At the MS-PBEl level, Ba₂Mg₂As₂O (I4/mmm) shows a calculated direct band gap of 0.678 eV.
According to HSEsol, CaZrSiGeO7 (P1) has a calculated direct band gap of 6.373 eV.
According to HSEsol, MgCu₂TiS₄ (I4̄) has a calculated direct band gap of 2.503 eV.
At the HSE06+D3(BJ) level, alpha-tetrathiafulvalene (C₆H₄S₄) (+1.5% biaxial strain in the (001) plane, other dimensions held) shows a calculated direct band gap of 2.272 eV and a mh* (harmonic average over directions) of 2.155 m₀.
At the TASK level, Rb₂Au₆SnPb (R3m) shows a calculated direct band gap of 0.789 eV.
At the DFT-r2SCAN level, ordered Hg₀.₅Cd₀.₅S (R3m) shows a calculated direct band gap of 0.497 eV.
According to DFT-HSE06, BaPd2S4 (P21/m) (+1.6% biaxial strain in the (001) plane, other dimensions held) has a calculated direct band gap of 2.064 eV.
According to MGGAC, C₄S₆ (P2₁/c) has a calculated direct band gap of 2.010 eV.
According to r2SCAN+D3(BJ)-ATM, C₄H₉Cl₂F₃O₃PSeSb (P2₁/c) has a calculated direct band gap of 3.785 eV.
At the r2SCAN+D3(BJ)-ATM level, C₄H₆N₄O₃Se₂ (P1̄) (-1.6% biaxial strain in the (100) plane) shows a calculated direct band gap of 3.454 eV.
At the DFT-r2SCAN level, NaAgSe (Cmme) shows a calculated direct band gap of 2.752 eV.
At the DFT-HSE06 level, Mg2CuAlTe4 (I-42m) shows a calculated direct band gap of 2.519 eV and a mh* (harmonic average over directions) of 0.572 m₀.